r2SCAN + SOC gives electrons in orthorhombic LaInO3 in Pnma a highest power factor over relaxation time (300 K) of 2.9 ×10¹⁰ W/(m K² s), a highest power factor over relaxation time (600 K) of 7.9 ×10¹⁰ W/(m K² s) and a highest power factor over relaxation time (900 K) of 14 ×10¹⁰ W/(m K² s).
HSE06 + SOC predicts that free holes in ZrPdGe in Pnma, #62 has a highest power factor over relaxation time (300 K) of 6.7 ×10¹⁰ W/(m K² s), a highest power factor over relaxation time (600 K) of 17 ×10¹⁰ W/(m K² s) and a highest power factor over relaxation time (900 K) of 20 ×10¹⁰ W/(m K² s).
HSE06 + SOC gives electrons in Sn2IF3 in Cmcm a highest power factor over relaxation time (300 K) of 18 ×10¹⁰ W/(m K² s), a highest power factor over relaxation time (600 K) of 49 ×10¹⁰ W/(m K² s) and a highest power factor over relaxation time (900 K) of 75 ×10¹⁰ W/(m K² s).
r2SCAN + SOC predicts that electrons in the conduction band of barium hexafluoridoplatinate(IV) (BaPtF₆) in R-3m, #166 has a highest power factor over relaxation time (300 K) of 34 ×10¹⁰ W/(m K² s), a highest power factor over relaxation time (600 K) of 47 ×10¹⁰ W/(m K² s) and a highest power factor over relaxation time (900 K) of 47 ×10¹⁰ W/(m K² s).